Computed values

Compound; Symmetry; Functional; Result
Sr2Ca; I4/mmm; r2SCAN; "field gradient Vzz (Sr) -0.43 ×10²¹ V/m²; field gradient's asymmetry (Sr) 0.00; quadrupole coupling size (Sr) 3.21 MHz; highest NQR line (Sr) 0.535 MHz; field gradient Vzz (Ca) 0.24 ×10²¹ V/m²; field gradient's asymmetry (Ca) 0.00"
silver titanyl phosphate; C2/c, No. 15; r2SCAN; "mean Bader basin volume (Ag) 17.6 Å³; mean Bader basin volume (Ti) 6.9 Å³; mean Bader basin volume (P) 2.8 Å³; mean Bader basin volume (O) 13.2 Å³"
Rb2CsHTe; P4/mmm, No. 123; r²SCAN+rVV10; "hole mass (in the ab plane) 0.87 m_e; hole mass (along c) 4.1 m_e"
VWB2; Pmc21; r2SCAN; resistivity times mean free path along worst axis 11.9 ×10⁻¹⁶ Ω m²
Pt9Rh2Ni; P4/mmm, No. 123; r2SCAN; "mean Bader charge (Ni) 0.55 e; mean Bader charge (Rh) 0.30 e; mean Bader charge (Pt) -0.13 e"
RuPuRbO6; Imma, No. 74; r²SCAN+U; "energy above hull 130 meV/atom; density 6.04 g/cm³"
PtCo3Zr2; R-3m, No. 166; r2SCAN; "states at Fermi level with spin-orbit coupling 0.74 per eV per atom; cohesive energy with spin-orbit coupling 5.50 eV/atom"
CoY3Si2; Pnma, No. 62; r2SCAN; "shear modulus 47.2 GPa; Young's modulus 118 GPa; Poisson ratio 0.25; density 4.83 g/cm³; hydrostatic bulk modulus 76.7 GPa; universal anisotropy index 0.44"
Bi3Pd12Te; P4/mmm, No. 123; r2SCAN; "plasma frequency 3.02 eV; rms Fermi velocity 2.83 ×10⁵ m/s; resistivity times mean free path 19.0 ×10⁻¹⁶ Ω m²; lowest plasma frequency 2.46 eV; highest plasma frequency 3.27 eV; resistivity times mean free path along best axis 16.1 ×10⁻¹⁶ Ω m²"
ZrRhBa2O6; Fm-3m, No. 225; r2SCAN; "Curie temperature 242 K; mean field temperature 310 K; Curie Weiss temperature 310 K; magnon bandwidth 220 meV"
Cu3Ba2O5; Immm, No. 71; r2SCAN; "log moment slope with log volume 0.13; hydrostatic bulk modulus 109 GPa"
Mg2YLa5; I4/mmm, No. 139; r2SCAN; "width of hyperbolic range 0.00 eV; mean interband ε2 from 800 to 2500 nm 47"